Calculated properties

Rb2CuCl2Br2 (Cmce, no. 64), (001)-oriented surface, 10.7 Å thick film | PET-OMat-S (machine-learned potential) | surface energy 0.09 J/m²
Al (I4/mmm), (110) surface, 16.0 Å film | AM05 (remark: doubtful: it includes the strain energy of another functional's geometry) | surface energy 1.19 J/m²; vs expt.: Al (Fm-3m): mean surface energy = 1.1 J/m² (300 K, approximate)
Sr2ZnPAs (P21/m, no. 11), (100)-oriented surface, 14.1 Å thick film | HISS (remark: doubtful: it includes the strain energy of another functional's geometry) | surface energy 0.40 J/m²
BaCu2Si (P63/mmc, no. 194), (10-10)-oriented surface, 7.2 Å thick film | DFT-PBEsol | surface energy 1.13 J/m²
HfTi2SiO8 (Imm2), (010) surface, 9.7 Å film | DFT-r2SCAN | surface energy 1.05 J/m²
BaSr2FeO5 (Immm), (010) surface, 5.8 Å film | DFT-PBEsol | surface energy 1.23 J/m²
AgSn4 (P4/nbm, no. 125), (101)-oriented surface, 6.6 Å thick film | DFT-PBEsol | surface energy 0.55 J/m²
barium hexafluoronickelate(IV) (R-3m, no. 166), (11-20)-oriented surface, 7.3 Å thick film | SevenNet-0+D3(BJ) (machine-learned potential) | surface energy 0.27 J/m²